First-principles data

Formula & Space group & Case & Theory & Remark & Result \\
\hline
CaF2 & Fm-3m & Na migration by the vacancy mechanism, fluorite-type, on Ca's site, paired with a vacancy of Ca, charge -3 & HSE06 & The guest and the vacancy have formal charges of one sign, so they may repel, and be kept together only by the definition & migration barrier (in all three dimensions) 1.89 eV; top of the highest hop in which the guest moves 1.42 eV \\
ordered Ga₀.₂₅Al₀.₇₅Sb & P4̄3m & Si-for-Ga substitution (Si_Ga) & HSE06 & - & transition level above valence band (+1/0) 1.11 eV; transition level below conduction band (+1/0) 0.01 eV \\
MoN & P63/mmc & dilute Te solute & r2SCAN & it replaces Mo & heat of solution at saturation 6.42 eV; change of volume 9.6 Å³ per solute atom \\
ordered ZnSiAs₀.₅P₁.₅ & C2 & (100)-oriented surface, terminated by half a layer of P over ZnSi, from the bulk band edges & HSE06 & - & ionization energy 6.1 eV \\
stannite-type CuZn₂GaS₄ & - & vacancy on the Zn sublattice (V_Zn) & r2SCAN with HSE06 band edges & further charges may be stable & unpaired electrons (charge -1) 1; unpaired electrons (charge -2) 0.00 \\
CuPt₂S₄ & P2/m & Br-for-S substitution (Br_S), defect at 2m (0.25, 0, 0.76), formation energy minimized over allowed chemical potentials & r2SCAN with HSE06 band edges & - & formation energy with Fermi level at valence band top (charge +1) 0.73 eV; formation energy with Fermi level at valence band top (charge 0) 1.61 eV; formation energy with Fermi level at valence band top (charge -1) 2.75 eV \\
Sr₂NiRhGe₂ & Ibam & - & r2SCAN+rVV10 & - & formation energy -0.6 eV/atom \\
zinc-blende CdTe & F-43m & Na on Cd's site next to interstitial H & HSE06 & - & binding energy (positive if they attract) (Na_Cd(-1) + H_i(+1) → Na_Cd–H_i(0)) 0.59 eV \\